Simulation summary

When an O atom (bonded to 4 In and 1 Zn; 2.58 Å from the defect) at an O vacancy (charge 0; the missing O was bonded to 2 In and 1 Ga; nearest metals Ga at 1.5 Å, In at 1.8 Å, In at 2.4 Å, Zn at 3.2 Å and Zn at 3.2 Å) in melt-quenched amorphous InGaZnO$_4$ (quench rate 3 K/ps) is calculated with r2SCAN (remark: such values missed their lab check; a learned potential made the glass), the quadrupole coupling C_Q of ¹⁷O is -1.07 MHz and the field-gradient asymmetry η is 0.56.